Simulation summary

rhombohedral RuY6O12 (R-3)
functional: DFT-r2SCAN
formation energy per atom: -3.28 eV atom⁻¹

Sc0.5Y0.5Al3 (Pm-3m), random alloy
functional: DFT-r2SCAN
formation energy per atom: -0.45 eV atom⁻¹

hexagonal ordered MoSe0.5S1.5 (P-6m2)
functional: r2SCAN+rVV10
formation energy per atom: -0.92 eV atom⁻¹

AgVP2S6 (P2/c)
functional: r2SCAN+rVV10
formation energy per atom: -0.53 eV atom⁻¹

YGe1−xSix (x = 0.267) (Cmcm), configurationally random alloy
functional: DFT-r2SCAN
formation energy per atom: -0.95 eV atom⁻¹

trigonal ordered Mg0.125Zn0.875O (P3m1)
functional: DFT-r2SCAN
formation energy per atom: -1.79 eV atom⁻¹

CdxMg1−xCN2 (x = 0.233) (R-3m), configurationally random alloy
functional: DFT-r2SCAN
formation energy per atom: -0.58 eV atom⁻¹

ScNiPdSn (Fm-3m), random alloy
functional: DFT-r2SCAN
formation energy per atom: -0.69 eV atom⁻¹

Sr2TiSi2O8 (P4bm)
functional: DFT-r2SCAN
formation energy per atom: -3.26 eV atom⁻¹

WC-type NbN
functional: DFT-r2SCAN
formation energy per atom: -1.33 eV atom⁻¹
lab value: NbN (hexagonal): formation enthalpy = -56.8 kcal/mol

GdxY1−xNbO4 (x = 0.625) (C2/c), configurationally random alloy
functional: DFT-r2SCAN
formation energy per atom: -3.43 eV atom⁻¹

Nb1.286Hf3.714Te4 (I4/m), configurationally random alloy
functional: DFT-r2SCAN
formation energy per atom: -0.67 eV atom⁻¹

schafarzikite-type MnSb2O4
functional: r2SCAN+U
formation energy per atom: -1.67 eV atom⁻¹

Ca0.25Sr0.75Rh2Ge2 (I4/mmm), random alloy
functional: DFT-r2SCAN
formation energy per atom: -0.85 eV atom⁻¹

anti-K2NiF4-type Ba4As2O
functional: r2SCAN+rVV10
formation energy per atom: -1.80 eV atom⁻¹

RhHfTe4 (P2/m)
functional: r2SCAN+rVV10
formation energy per atom: -0.63 eV atom⁻¹